First-principles data

Ag8Pb in I4/mmm; DFT-PBEsol (remark: doubtful: the k-mesh, or the interpolation on it, may be too coarse); mean density of states in a window of roughly ±0.2 eV centred on EF: 0.232 states/eV per atom
NbIr in P4/mmm; DFT-PBEsol; mean density of states in a window of roughly ±0.2 eV centred on EF: 0.811 states/eV per atom; average vF: 6.233 10⁵ m/s
Ag2Mn3Rh in Amm2; BEEF-vdW (remark: not the ground state); mean density of states in a window of roughly ±0.2 eV centred on EF: 0.605 states/eV per atom; spin polarisation of the electronic states near the Fermi level: -35.76 %; maximum local spin moment: 3.876 μ_B
Hf2S4Te2V in Cm; rev-vdW-DF2; mean density of states in a window of roughly ±0.2 eV centred on EF: 0.456 states/eV per atom; spin polarisation of the electronic states near the Fermi level: 75.25 %; maximum local spin moment: 1.205 μ_B
AuCuPd2Sn2 in P3m1, uniaxial strain ε = +1% along [1-100]; GAM; mean density of states in a window of roughly ±0.2 eV centred on EF: 0.308 states/eV per atom; strain energy: 0.162 meV/atom; σ (uniaxial, tension positive): 0.688 GPa
VCr2 in P21/m, on the lattice of VMo2; DFT-PBEsol; mean density of states in a window of roughly ±0.2 eV centred on EF: 0.893 states/eV per atom
AgCo7 in P-6m2; BEEF-vdW; mean density of states in a window of roughly ±0.2 eV centred on EF: 0.774 states/eV per atom; spin polarisation of the electronic states near the Fermi level: -63.99 %; maximum local spin moment: 1.695 μ_B
Al3Co2Fe2Si in P4/mmm; DFT-r2SCAN; mean density of states in a window of roughly ±0.2 eV centred on EF: 0.615 states/eV per atom; spin polarisation of the electronic states near the Fermi level: -46.33 %; maximum local spin moment: 0.483 μ_B
CaPd2Si2Sn4Sr in C2; rev-vdW-DF2; mean density of states in a window of roughly ±0.2 eV centred on EF: 0.373 states/eV per atom
Ca2HfIr4Nb3 in C222; DFT-PBEsol; mean density of states in a window of roughly ±0.2 eV centred on EF: 0.387 states/eV per atom
Nb5C4N in R-3m; AM05; mean density of states in a window of roughly ±0.2 eV centred on EF: 0.387 states/eV per atom
alpha-ditantalum carbide in P-3m1, (11-20) biaxial strain, ε = +1.5%; DFT-PBEsol; mean density of states in a window of roughly ±0.2 eV centred on EF: 0.241 states/eV per atom; strain energy: 9.867 meV/atom; avg. in-plane stress (+ = tension): 7.832 GPa
MgZnPt6 in Fm-3m, -2.4% biaxial strain in the (111) plane, other dimensions held; r2SCAN+SOC; mean density of states in a window of roughly ±0.2 eV centred on EF: 0.809 states/eV per atom; strain energy: 30.25 meV/atom; avg. in-plane stress (+ = tension): -14.60 GPa
AsSb5 in Cm; MS-B86bl; mean density of states in a window of roughly ±0.2 eV centred on EF: 0.094 states/eV per atom
AlAsS2 in P2/c; DFT-HSE06; mean density of states in a window of roughly ±0.2 eV centred on EF: 0.117 states/eV per atom
Re3Se2Te4 in P-6m2, lattice fixed to that of W3Se2Te4; r2SCAN+SOC; mean density of states in a window of roughly ±0.2 eV centred on EF: 0.914 states/eV per atom
Fe2Ni2Pt3 in Cm, (010) biaxial strain, ε = -1%; rMS-RPBEl; mean density of states in a window of roughly ±0.2 eV centred on EF: 0.834 states/eV per atom; spin polarisation of the electronic states near the Fermi level: -47.90 %; maximum local spin moment: 3.046 μ_B
Hf3ZrC3N in Amm2; DFT-PBEsol; mean density of states in a window of roughly ±0.2 eV centred on EF: 0.179 states/eV per atom
Mn6O in P-31m; LDA+U; mean density of states in a window of roughly ±0.2 eV centred on EF: 0.925 states/eV per atom
GaPd5Sn in P4/mmm; DFT-PBEsol; mean density of states in a window of roughly ±0.2 eV centred on EF: 0.331 states/eV per atom
CdMg in R-3m; DFT-PBEsol; mean density of states in a window of roughly ±0.2 eV centred on EF: 0.379 states/eV per atom; average vF: 12.25 10⁵ m/s; modulus of rigidity (Hill average): 16.03 GPa; E_Hill: 43.23 GPa; energy relative to the Pmma phase: 60.75 meV/atom; Hill-averaged Poisson ratio: 0.349
SrCu in P63/mmc; HSEsol; mean density of states in a window of roughly ±0.2 eV centred on EF: 0.465 states/eV per atom
Cr5Ta3 in Cmmm, uniaxial strain ε = +1.5% along [010]; OFR2; mean density of states in a window of roughly ±0.2 eV centred on EF: 0.703 states/eV per atom; strain energy: 1.904 meV/atom; σ (uniaxial, tension positive): 2.952 GPa
CrCu2Pd5 in I4/mmm; AM05 (remark: not the ground state); mean density of states in a window of roughly ±0.2 eV centred on EF: 1.119 states/eV per atom; spin polarisation of the electronic states near the Fermi level: 44.48 %; maximum local spin moment: 2.825 μ_B
Cu6GeSn in P4/mmm; rMS-RPBEl; mean density of states in a window of roughly ±0.2 eV centred on EF: 0.310 states/eV per atom
Ag2CuAl2 in I4/mmm; HISS; mean density of states in a window of roughly ±0.2 eV centred on EF: 0.275 states/eV per atom
orthorhombic tungsten monoboride, (001) biaxial strain, ε = -1.2%; DFT-PBEsol; mean density of states in a window of roughly ±0.2 eV centred on EF: 0.379 states/eV per atom; average vF: 6.784 10⁵ m/s; strain energy: 5.693 meV/atom; avg. in-plane stress (+ = tension): -7.793 GPa
GeLu2Se in R-3m, lattice fixed to that of Lu2SiSe; DFT-r2SCAN; mean density of states in a window of roughly ±0.2 eV centred on EF: 0.143 states/eV per atom; modulus of rigidity (Hill average): 51.97 GPa; E_Hill: 126.9 GPa; c11: 138.7 GPa; c12: 41.91 GPa; c13: 46.09 GPa
AuGa4Pt3Sr2 in P-4m2, (001) biaxial strain, ε = +1%; mBEEF; mean density of states in a window of roughly ±0.2 eV centred on EF: 0.451 states/eV per atom
AlHf2 in I4/mmm; DFT-PBEsol; mean density of states in a window of roughly ±0.2 eV centred on EF: 0.451 states/eV per atom; average vF: 5.280 10⁵ m/s; modulus of rigidity (Hill average): 45.92 GPa; E_Hill: 121.9 GPa; c11: 149.3 GPa; c12: 89.23 GPa
MoRu2 in C2/m, uniaxial strain ε = +2% along [100]; AM05; mean density of states in a window of roughly ±0.2 eV centred on EF: 0.836 states/eV per atom; strain energy: 7.389 meV/atom; σ (uniaxial, tension positive): 8.311 GPa
HfTa2S2Se4 in P3m1, +4.5% biaxial strain in the (0001) plane; r2SCAN+rVV10; mean density of states in a window of roughly ±0.2 eV centred on EF: 0.661 states/eV per atom